Compound; Method; Remark; ΔEc (ZnSe relative to GaAs) [eV]; experimental value
zinc selenide (100) [F-43m] deposited on gallium arsenide (100) [F-43m], fit 2; DFT-HSE06; this method missed its lab check; 0.43; the interface of GaAs with ZnSe: conduction band offset = 0.059 eV (in size, 298 K, transverse acoustoelectric voltage spectroscopy)